[r2SCAN] Mo2Co3Ag2 [R3m], using the Ti2Co3Ag2 cell parameters: net moment = 0.75 μB/atom
[optPBE-vdW] MnGaAl3 [Imma], -0.75% (001) biaxial strain: net moment = 0.10 μB/atom
[CAM-B3LYP] K2LiCrH6 [P-3m1]: net moment = 0.30 μB/atom
[HSE06] Co3Pd2 [P4/mmm], using the Co3Ni2 cell parameters: net moment = 1.31 μB/atom